First-principles data

Cu3SbSe4 (space group I-42m), +3% biaxial strain in the (001) plane; PBEsol; strain component in the direction normal to (001) -4.219 %